Q: What does DFT-r2SCAN give for CaCdO2 (P4/mmm)?
A: The density is 5.74 g/cm³, the energy above competing phases is 2 meV/atom and the cohesive energy is 4.45 eV/atom.

Task: estimate the r²SCAN+rVV10 result for Mn7Ge3 (I4/mmm, tetragonal).
Answer: density 7.29 g/cm³, cohesive energy 3.84 eV/atom and states at Fermi level 0.452 per eV per atom